Calculated properties

Cr2GaC (P63/mmc), (0001) surface / r2SCAN / surface energy γ: 2.1 J/m²
Ce3HgO (Pm-3m), (111) surface / r2SCAN+rVV10 / surface energy γ: 1.2 J/m²
CuHg3Cd8Te12 (P1), (110) surface / r2SCAN+rVV10 / surface energy γ: 0.4 J/m²
monoclinic O$_{3}$P$_{4}$S$_{6}$(10-1) surface (P2$_{1}$/m) / r2SCAN+rVV10 / surface energy γ: 0.1 J/m²